Pt3Au/Ir(111) at +1.5% strain, 120 °C by RPBE adsorption energies and vibrations in a desorption rate by detailed balance => T_des 307 K
Pt3Sn/Ru(0001) under +2% strain at 200 °C by RPBE adsorption energies and vibrations in a desorption rate by detailed balance => T_des 192 K
−1.2% strained Rh(111) with a surface layer of Pt and a subsurface layer of Pd (T = 150 °C) by RPBE adsorption energies and vibrations in a desorption rate by detailed balance => T_des 379 K
Pt3Sn/Pt(111) under −0.7% strain at 100 °C by RPBE adsorption energies and vibrations in a desorption rate by detailed balance => T_des 287 K
Rh3Ag/Rh(111) under +2% strain at 200 °C by RPBE adsorption energies and vibrations in a desorption rate by detailed balance => T_des 500 K